DFT results

DFT-HSE06 predicts that TaY2AsO8 (Cm) (under biaxial strain of -3% in the (100) plane, other dimensions fixed) has a calculated band gap of 4.67 eV. HSE06@PBE gives ordered Hf0.25Zr0.75Se2 (I-42m) a calculated band gap of 1.54 eV. RPBE predicts that ZrWMo2N4 (P2/m) (+3% uniaxial strain along [010], other dimensions held) has a calculated band gap of 0.00 eV. DFT-PBE predicts that PbMgSSe (P-6m2) has a calculated band gap of 1.00 eV. DFT (LDA) gives Sn3TiS8 (R-3m) (uniaxially strained by +3% along [11-20]) a calculated band gap of 0.28 eV. DFT-r2SCAN predicts that KBiHf2O6 (C2/m) has a calculated band gap of 3.37 eV. DFT-r2SCAN gives TiRuIrAl (P4mm) (+3% uniaxial strain along [001], other dimensions held) a calculated band gap of 0.00 eV. DFT-PBE gives Zr2HfPb3O9 (Cmmm) a calculated band gap of 2.47 eV. DFT-HSE06 predicts that SnTiBa2O6 (P4/mmm) has a calculated band gap of 3.04 eV. Experimentally, InSe (hexagonal) has a band gap of 1.32 eV (30 K). DFT-PBEsol gives InSe (Pnma) (remark: doubtful) a calculated band gap of 0.00 eV. GLLB-SC gives AlScBi2O6 (P4/mmm) (P = 6 GPa) a calculated band gap of 3.01 eV. DFT-PBE gives K2TeOF4 (Cmcm) (at 1.5 GPa) a calculated band gap of 4.84 eV.